Relaxed structures from a DFT study of Mg on Zr's site in ZrO2 (P21/c)

They can include metastable forms, forms that only their symmetry keeps from distorting, and reference structures, such as a clean host or a free molecule. Many lattices were held, and may come from another functional. Learned potentials proposed many of the starting structures, and made any amorphous part.

A supercell with the defect (1 Mg, 48 O and 23 Zr atoms, charge -2), relaxed in r2SCAN:
72
Lattice="-6.0151 5.2249 5.2704 -6.0151 -5.2249 5.2704 3.43 0 10.5114" pbc="T T T"
O -3.541 0.898 3.432
Mg -1.827 -0.159 3.658
Zr -4.607 -2.798 4.185
Zr -4.672 2.36 4.15
O -2.922 -1.746 4.464
O -1.09 1.255 5.17
O -5.773 -1.262 5.401
O -5.787 3.974 5.379
O -0.532 -1.347 5.471
O -3.927 -3.49 6.092
O -3.938 1.751 6.092
Zr -2.202 -2.35 6.33
Zr -2.181 2.804 6.351
Zr -5.124 0.239 6.81
Zr 0.017 0.199 6.763
O -3.401 -0.862 7.101
O -6.66 -3.847 7.769
O -1.543 1.34 7.787
O -6.712 1.353 7.787
O -6.207 -1.331 8.03
O -1.076 -1.324 8.039
O -6.173 3.886 7.998
O -4.338 -4.351 8.714
O -9.509 0.859 8.716
O -4.378 0.897 8.718
O 0.804 0.876 8.696
Zr -7.776 -0.225 9.01
Zr -2.66 -0.219 9.018
Zr 2.544 -0.212 8.98
Zr -5.584 -2.884 9.432
Zr -5.595 2.458 9.419
O -8.957 -1.743 9.717
O -3.838 -1.738 9.723
O -3.8 3.483 9.701
O -7.121 1.253 10.41
O -1.957 1.267 10.407
O -1.501 -1.279 10.649
O -6.631 -1.273 10.65
O -4.772 -3.514 11.338
O -4.772 1.719 11.338
O 0.371 1.749 11.321
Zr -3.064 -2.396 11.627
Zr -3.061 2.829 11.62
Zr -5.974 0.231 12.046
Zr -11.159 0.208 12.087
Zr -0.787 0.218 12.083
O -9.38 -0.87 12.339
O -4.255 -0.889 12.348
O 0.889 -0.882 12.286
O -4.226 4.353 12.338
O -2.382 -3.886 13.019
O -2.444 1.345 13.03
O -7.534 1.354 13.035
O -7.055 -1.354 13.272
O -1.927 -1.343 13.279
O -1.899 3.874 13.261
O -5.226 0.87 13.975
Zr -8.636 -0.226 14.247
Zr -3.486 -0.219 14.262
Zr -6.398 -2.845 14.684
Zr -6.407 2.402 14.685
O -4.668 3.483 14.949
O -4.671 -1.738 14.965
O -2.824 -3.947 15.657
O -7.979 1.263 15.662
O -2.828 1.264 15.67
O -7.49 -1.269 15.9
O -5.655 1.738 16.598
Zr -3.899 -2.404 16.893
Zr -3.927 2.882 16.915
Zr -6.83 0.22 17.309
O -5.1 -0.877 17.596

A supercell with the defect (1 Mg, 48 O and 23 Zr atoms, charge -2), relaxed in HSE06:
72
Lattice="-6.0151 5.2249 5.2704 -6.0151 -5.2249 5.2704 3.43 0 10.5114" pbc="T T T"
O -3.536 0.921 3.411
Mg -1.835 -0.162 3.659
Zr -4.608 -2.804 4.189
Zr -4.67 2.361 4.152
O -2.938 -1.741 4.487
O -1.074 1.265 5.17
O -5.785 -1.263 5.409
O -5.801 3.975 5.386
O -0.539 -1.353 5.484
O -3.916 -3.51 6.074
O -3.927 1.737 6.075
Zr -2.206 -2.352 6.329
Zr -2.184 2.807 6.35
Zr -5.118 0.242 6.813
Zr 0.021 0.201 6.764
O -3.409 -0.877 7.118
O -6.637 -3.834 7.756
O -1.531 1.339 7.781
O -6.701 1.353 7.78
O -6.219 -1.324 8.039
O -1.087 -1.324 8.048
O -6.179 3.884 7.999
O -4.328 -4.337 8.699
O -9.5 0.877 8.696
O -4.366 0.913 8.7
O 0.813 0.892 8.676
Zr -7.78 -0.225 9.008
Zr -2.663 -0.22 9.016
Zr 2.539 -0.214 8.979
Zr -5.577 -2.883 9.433
Zr -5.592 2.457 9.421
O -8.967 -1.725 9.736
O -3.847 -1.721 9.741
O -3.81 3.498 9.719
O -7.109 1.254 10.402
O -1.946 1.268 10.4
O -6.642 -1.271 10.658
O -1.515 -1.28 10.655
O -4.758 -3.533 11.319
O -4.763 1.702 11.319
O 0.382 1.73 11.302
Zr -3.068 -2.394 11.626
Zr -3.067 2.83 11.62
Zr -5.969 0.232 12.048
Zr -11.153 0.209 12.091
Zr -0.786 0.221 12.084
O 0.871 -0.904 12.298
O -9.387 -0.886 12.359
O -4.264 -0.905 12.366
O -4.236 4.336 12.356
O -2.374 -3.888 13.009
O -2.436 1.344 13.022
O -7.522 1.35 13.028
O -7.066 -1.354 13.281
O -1.938 -1.342 13.288
O -1.912 3.877 13.269
O -5.215 0.887 13.955
Zr -8.639 -0.229 14.246
Zr -3.489 -0.22 14.261
Zr -6.395 -2.849 14.687
Zr -6.404 2.398 14.686
O -4.682 -1.72 14.984
O -4.678 3.498 14.965
O -2.814 -3.946 15.648
O -7.966 1.264 15.653
O -2.814 1.263 15.661
O -7.503 -1.271 15.909
O -5.645 1.719 16.577
Zr -3.904 -2.399 16.89
Zr -3.933 2.885 16.913
Zr -6.828 0.222 17.309
O -5.112 -0.894 17.615

A supercell with the defect (1 Mg, 48 O and 23 Zr atoms, charge -2), relaxed in PBEsol:
72
Lattice="-6.0151 5.2249 5.2704 -6.0151 -5.2249 5.2704 3.43 0 10.5114" pbc="T T T"
O -3.545 0.902 3.424
Mg -1.828 -0.165 3.66
Zr -4.613 -2.809 4.187
Zr -4.676 2.356 4.151
O -2.932 -1.752 4.473
O -1.083 1.262 5.177
O -5.775 -1.26 5.401
O -5.789 3.975 5.379
O -0.534 -1.347 5.475
O -3.923 -3.496 6.089
O -3.931 1.747 6.085
Zr -2.202 -2.346 6.332
Zr -2.178 2.813 6.352
Zr -5.125 0.249 6.811
Zr 0.016 0.207 6.766
O -3.405 -0.863 7.106
O -6.653 -3.839 7.767
O -1.539 1.341 7.788
O -6.711 1.354 7.788
O -6.208 -1.328 8.031
O -1.079 -1.325 8.041
O -6.171 3.883 7.994
O -4.333 -4.346 8.71
O -9.506 0.861 8.711
O -4.372 0.903 8.712
O 0.81 0.88 8.69
Zr -7.774 -0.231 9.01
Zr -2.658 -0.225 9.016
Zr 2.547 -0.22 8.981
Zr -5.582 -2.885 9.432
Zr -5.598 2.45 9.419
O -8.96 -1.74 9.723
O -3.843 -1.733 9.728
O -3.806 3.486 9.706
O -7.119 1.253 10.411
O -1.953 1.266 10.407
O -1.505 -1.279 10.647
O -6.632 -1.269 10.65
O -4.764 -3.52 11.332
O -4.768 1.714 11.331
O 0.377 1.744 11.317
Zr -3.063 -2.391 11.626
Zr -3.062 2.835 11.619
Zr -5.976 0.238 12.048
Zr -11.16 0.214 12.087
Zr -0.795 0.225 12.077
O -9.383 -0.874 12.345
O 0.876 -0.891 12.283
O -4.231 4.349 12.344
O -4.26 -0.893 12.353
O -2.38 -3.886 13.019
O -2.446 1.345 13.027
O -7.531 1.354 13.036
O -7.057 -1.355 13.273
O -1.93 -1.346 13.279
O -1.902 3.873 13.261
O -5.219 0.875 13.968
Zr -8.635 -0.233 14.247
Zr -3.482 -0.225 14.261
Zr -6.398 -2.852 14.686
Zr -6.408 2.394 14.686
O -4.675 -1.733 14.971
O -4.671 3.485 14.953
O -2.822 -3.949 15.657
O -7.976 1.262 15.661
O -2.825 1.263 15.669
O -7.493 -1.269 15.901
O -5.649 1.731 16.591
Zr -3.895 -2.393 16.892
Zr -3.925 2.889 16.914
Zr -6.832 0.226 17.31
O -5.104 -0.882 17.602

A supercell with the defect (1 Mg, 48 O and 23 Zr atoms, charge -2), relaxed in RPBE:
72
Lattice="-6.0151 5.2249 5.2704 -6.0151 -5.2249 5.2704 3.43 0 10.5114" pbc="T T T"
O -3.56 0.862 3.464
Mg -1.809 -0.162 3.665
Zr -4.674 2.354 4.149
Zr -4.608 -2.8 4.186
O -2.906 -1.774 4.432
O -1.103 1.252 5.176
O -5.76 -1.259 5.394
O -0.532 -1.328 5.45
O -5.771 3.975 5.371
O -3.946 -3.458 6.121
O -3.954 1.778 6.12
Zr -2.199 -2.349 6.327
Zr -2.176 2.806 6.35
Zr -5.126 0.242 6.811
Zr 0.014 0.202 6.765
O -3.383 -0.833 7.072
O -6.679 -3.851 7.781
O -1.555 1.343 7.795
O -6.725 1.358 7.795
O -6.193 -1.338 8.024
O -1.063 -1.329 8.03
O -6.162 3.883 7.992
O -4.355 -4.377 8.743
O -9.529 0.826 8.748
O 0.785 0.843 8.731
O -4.396 0.868 8.748
Zr -7.773 -0.228 9.009
Zr -2.658 -0.223 9.017
Zr 2.548 -0.215 8.98
Zr -5.588 -2.886 9.434
Zr -5.598 2.454 9.419
O -8.935 -1.776 9.685
O -3.821 -1.766 9.695
O -3.784 3.454 9.671
O -7.134 1.252 10.418
O -1.969 1.262 10.416
O -6.617 -1.267 10.644
O -1.488 -1.275 10.641
O -4.792 -3.483 11.371
O -4.792 1.751 11.37
O 0.347 1.786 11.357
Zr -3.06 -2.394 11.627
Zr -3.057 2.834 11.62
Zr -5.977 0.234 12.049
Zr -11.162 0.209 12.087
Zr -0.79 0.221 12.084
O 0.912 -0.847 12.244
O -4.236 -0.858 12.319
O -9.363 -0.841 12.308
O -4.208 4.384 12.308
O -2.394 -3.881 13.029
O -7.548 1.359 13.041
O -2.459 1.351 13.037
O -7.043 -1.36 13.264
O -1.914 -1.347 13.271
O -1.886 3.87 13.252
O -5.247 0.836 14.008
Zr -8.634 -0.229 14.244
Zr -3.483 -0.222 14.263
Zr -6.401 -2.848 14.687
Zr -6.41 2.399 14.686
O -4.65 -1.771 14.935
O -4.646 3.448 14.915
O -2.838 -3.953 15.667
O -7.993 1.26 15.669
O -2.842 1.26 15.678
O -7.478 -1.263 15.891
O -5.674 1.769 16.628
Zr -3.895 -2.404 16.895
Zr -3.922 2.884 16.911
Zr -6.833 0.223 17.31
O -5.078 -0.844 17.564
